Q: What does r2SCAN on HSE06 geometries give for F in an interstitial position paired with substitutional C on the O site in m-hafnium dioxide (charge 0, spin 1/2, on the O site with 3 Hf at a mean 2.08 Å, about C1 symmetry, nucleus: Hf with 7 O at 2.04 to 2.22 Å, 3.29 Å from the atom with the most spin) (remark: a lower, rearranged state exists; the isotropic part lacks core polarization)?
A: The isotropic ¹⁷⁷Hf hyperfine coupling a is 32.7 MHz and the axial ¹⁷⁷Hf hyperfine coupling b (A∥ = a + 2b) is 1.77 MHz.